gas-phase dissociation NiCp(OH)⁺ → Ni(OH) + Cp⁺ / ωB97M-V//ωB97X-D3(BJ) (remark: not checked against measurements; spin-contaminated) / energy of dissociation at 0 K 3.54 eV
the gas-phase dissociation 1,3,5-C6H3F3⁺ → C6H3F2 (SMILES Fc1c[c]cc(F)c1) + F⁺, parent molecule: 1,3,5-trifluorobenzene / ωB97M-V//ωB97X-D3(BJ) (remark: not checked against measurements) / energy of dissociation at 0 K 13.47 eV
gas-phase dissociation NiCl2(py)⁺ → NiCl(py)⁺ + Cl, py: pyridine / ωB97M-V//ωB97X-D3(BJ) (remark: not checked against measurements; a ground state's spin is unsure; spin-contaminated) / energy of dissociation at 0 K 1.20 eV
gas-phase unimolecular decomposition of the (COF)$_2$ cation to OCFCO + F⁺, parent molecule: oxalyl fluoride / ωB97M-V//ωB97X-D3(BJ) (remark: not checked against measurements) / energy of dissociation at 0 K 10.38 eV
the gas-phase dissociation LaCl2I⁻ → LaClI + Cl⁻ / ωB97M-V//ωB97X-D3(BJ) (remark: not checked against measurements) / energy of dissociation at 0 K 3.37 eV
gas-phase dissociation VO(OiPr)2⁻ → V(OiPr)2 + O⁻ / ωB97M-V//ωB97X-D3(BJ) (remark: not checked against measurements) / energy of dissociation at 0 K 5.67 eV
gas-phase unimolecular decomposition of the CrOCl cation to CrO + Cl⁺ / ωB97M-V//ωB97X-D3(BJ) (remark: not checked against measurements; a ground state's spin is unsure) / energy of dissociation at 0 K 8.05 eV
gas-phase dissociation SeMe(SMe)⁺ → SeMe⁺ + SMe / ωB97M-V//ωB97X-D3(BJ) (remark: not checked against measurements) / energy of dissociation at 0 K 3.31 eV
gas-phase reaction CBrI⁻ → CI⁻ + Br / ωB97M-V//ωB97X-D3(BJ) (remark: not checked against measurements) / energy of dissociation at 0 K 2.99 eV
gas-phase dissociation CoOI2⁺ (rearranged) → CoOI⁺ (rearranged) + I / ωB97M-V//ωB97X-D3(BJ) (remark: not checked against measurements; includes a large, rough spin-orbit shift) / energy of dissociation at 0 K 1.62 eV
gas-phase dissociation HfCp2Br2⁻ → HfCpBr2⁻ + Cp / ωB97M-V//ωB97X-D3(BJ) (remark: not checked against measurements; a ground state's spin is unsure) / energy of dissociation at 0 K 4.03 eV
gas-phase dissociation Ru(chd)(CO)2⁺ → Ru(chd)(CO)⁺ + CO, chd: 1,3-cyclohexadiene / ωB97M-V//ωB97X-D3(BJ) (remark: not checked against measurements; far from the other functionals) / energy of dissociation at 0 K 1.64 eV